w-AlN, Ca_Al–Ca_Al, q = +1, S = 3/2, approximately C1 symmetry / DD-PBE0 on HSE06 geometries (remark: the ground state is unsure) / summed spin population Σρ(Al): -0.01 electrons / summed spin population Σρ(Ca): 0.15 electrons / summed spin population Σρ(N): 2.86 electrons
corundum (Al2O3), Ca_Al–F_O, q = -1, S = 1/2, approximately C1 symmetry / HSE06 hybrid DFT (remark: this charge is never the stable one) / summed spin population Σρ(Al): 0.45 electrons / summed spin population Σρ(Ca): 0.12 electrons / summed spin population Σρ(F): 0.13 electrons / summed spin population Σρ(O): 0.30 electrons